With r²SCAN, we obtain for Mn2Mo3C (I4/mmm, No. 139) a magnetic moment of 0.00 μB per atom. With r2SCAN+U, we obtain for Mo2Fe2CoMgO8 (C2/m, No. 12) a magnetic moment of 0.07 μB per atom. With r2SCANh, we obtain for AlGaMnTe3Se (Pmn21, No. 31) a magnetic moment of 0.00 μB per atom. With r²SCAN, we obtain for BiSnLa2 (Cmcm, No. 63) a magnetic moment of 0.00 μB per atom. Calculations on ZrCa2O4 (P21/c, No. 14) with r²SCAN yield a magnetic moment of 0.00 μB per atom. Calculations on Sn2Nb2Zr3As (I4/m, No. 87) with r²SCAN yield a magnetic moment of 0.00 μB per atom. With r²SCAN, we obtain for Nb3Ga2 (P4/mbm) a magnetic moment of 0.00 μB per atom. With r²SCAN, we obtain for Al5Mn (P-62m, No. 189) a magnetic moment of 0.00 μB per atom. Calculations on HfAuBiTe4 (C2/m, No. 12) with r2SCAN+rVV10 yield a magnetic moment of 0.00 μB per atom. Calculations on CrSi3 (P-1, No. 2) with r²SCAN (remark: the magnetic order is undecided) yield a magnetic moment of 0.01 μB per atom. With r²SCAN, we obtain for CdNaOF (P4/mmm, No. 123) a magnetic moment of 0.00 μB per atom. With r2SCAN+rVV10, we obtain for AlScPdTe5 (P-1, No. 2) a magnetic moment of 0.00 μB per atom. Calculations on SnVAs2 (Pmmn, No. 59) with r2SCAN+rVV10 yield a magnetic moment of 0.00 μB per atom. Calculations on InScSr3Sb4 (C2, No. 5) with r²SCAN yield a magnetic moment of 0.00 μB per atom. With r²SCAN, we obtain for Ni4MoP (C2/m, No. 12) a magnetic moment of 0.00 μB per atom. With r2SCAN+U+rVV10, we obtain for TiCF7 (P-1, No. 2) a magnetic moment of 0.00 μB per atom.